Computed values

1. Nb4VN6 in P-6c2: DFT (PBEsol) density 7.28 g/cm³, energy above competing phases 41 meV/atom, states at Fermi level 0.33 per eV per atom
2. CrAsO4 (chromium arsenate) in I41md: r2SCAN+U formation energy -1.8 eV/atom; vs measured: CrAsO4 (phase not stated): formation enthalpy = -1062.1 kJ/mol (298.15 K)